Compound	Symmetry	System	Functional	Remark	Mean electron effective mass [electron masses]
C2H6N10O2	P-1	under 1.5 GPa pressure	HLE16	doubtful	4.18